Simulation summary

formula & symmetry & case & method & ΔEf [eV] \\
\hline
trigonal Y3Sc2InN6 & P-3m1 & neutral N_i defect, pure-element reservoirs, 36-atom supercell & SevenNet-0 (machine-learned potential) & 2.15 \\